{"compound": "rhombohedral GaCu₄P₁₀", "space_group": "R3m", "system": "V_P⁰ defect (site 2 of 4), 30-atom simulation cell, with respect to the elemental phases", "method": "DFT-PBEsol", "defect formation enthalpy ΔHf [eV]": 1.41}
{"compound": "tetragonal In₂CuPd₉", "space_group": "P4/mmm", "method": "DFT-HSE06", "DOS near EF (about ±0.4 eV) [states/eV per atom]": 0.549}
{"compound": "cubic Sr₄Sb₃", "space_group": "I4̄3d", "system": "V_Sb⁰ defect, 28-atom supercell, Sr-rich conditions", "method": "DFT (LDA)", "defect formation enthalpy ΔHf [eV]": -1.64}
{"compound": "orthorhombic Cu₅Ag₂Ni", "space_group": "Pmmm", "system": "V_Ni⁰ defect, 32 atoms per supercell", "method": "DFT-r2SCAN", "DOS near EF (about ±0.4 eV) [states/eV per atom]": 0.392}